Simulation summary

Mo2AlC MAX phase / MACE-MPA-0 (machine-learned potential) / formation energy: -0.19 eV/atom